We ran r²SCAN on cubic PaNaO3 (3 1 0) (space group Pm-3m) (remark: perhaps lowered by a distortion) and found that its specific surface energy is 0.96 J/m^2.

We ran r²SCAN on the (10-1) surface of LiNb2O5 (space group P1) (remark: may be polar) and found that its specific surface energy is 0.91 J/m^2.

When tetragonal Cu2AgSbS4 (0 0 1) (space group I-42m) is calculated with r²SCAN+rVV10, the specific surface energy is 0.49 J/m^2.

When monoclinic In4HgTe3 (0 1 0) (space group P2/c) is calculated with r²SCAN, the specific surface energy is 0.25 J/m^2.

When rhombohedral Sr2SbCl (0001) (space group R-3m) is calculated with r²SCAN, the specific surface energy is 0.28 J/m^2.

We ran r²SCAN on monoclinic ZrNa2TeO6 (0 0 1) (space group P21/c) and found that its specific surface energy is 1.31 J/m^2.

We ran r²SCAN on the (100) surface of tetragonal CsN3 (space group I4/mcm) and found that its specific surface energy is 0.17 J/m^2.

We ran r²SCAN on the (111) surface of KBrO4 (space group Pnma) and found that its specific surface energy is 0.36 J/m^2.

When A15 V3Ge (3 1 0) is calculated with r²SCAN, the specific surface energy is 2.36 J/m^2.

We ran r²SCAN on the (111) surface of YMgZn2 (space group Fm-3m) and found that its specific surface energy is 1.31 J/m^2.

When the (11-21) surface of La3Ga3Al2SnO14 (space group P321) is calculated with r²SCAN (remark: perhaps lowered by a distortion), the specific surface energy is 1.30 J/m^2.

We ran r²SCAN on the (116) surface of LaGa2Al2 (space group I4/mmm) and found that its specific surface energy is 0.91 J/m^2.

We ran r²SCAN on orthorhombic YNa5O4 (1 0 1) (space group Pbca) and found that its specific surface energy is 0.74 J/m^2.

We ran r²SCAN on the (111) surface of VCo (space group Fd-3m) and found that its specific surface energy is 2.52 J/m^2.

We ran r²SCAN on monoclinic Nb2LaO6 (2 0 -1) (space group C2/m) and found that its specific surface energy is 0.57 J/m^2.

We ran r²SCAN on B20 RuGe (2 1 0) and found that its specific surface energy is 1.80 J/m^2.